{"compound": "NaPt₂Se₃", "space_group": "P6₃mc, hexagonal", "system": "point defect Vac_{Se}[0] (site 1 of 2), relative to the pure elements, supercell of 24 atoms", "method": "revTPSS", "remark": "doubtful: it includes the strain energy of another functional's geometry", "formation energy [eV]": 2.7}